Computed values

Crystal; Space group; measured; Theory; Remark; Theoretical band gap [eV]
WTeCrMoO12; No. 75; -; DFT-HSE06; doubtful: the step to a band edge, which was taken from another method's bands, may not hold here; 1.3
wurtzite ZnO; No. 186; band gap = 3.2 eV (300 K); GW (G₀W₀@PBE); -; 2.0
Ce3InO; No. 221; -; HSEsol; -; 0.0
CrGa2O4; Fd-3m; -; DFT-r2SCAN; not the ground state; 0.0